DFT results

- CoS2 (P-3m1): PBE heat of formation -0.30 eV atom⁻¹; vs experiment: CoS2 (cattierite, Pa-3): formation enthalpy -140.2 kJ/mol, or -0.4844 eV/atom (298 K)
- rhombohedral Tl₁₅Sm₁₅In₂Se₃₂ (R3̄m), nonmagnetic calculation: r2SCAN+rVV10 heat of formation -1.52 eV atom⁻¹
- tetragonal Bi₂NF₃ (P4̄m2): r2SCAN+rVV10 calculated VBM–CBM gap 1.96 eV
- BaCCl (C2/m): vdW-DF-cx heat of formation -1.36 eV atom⁻¹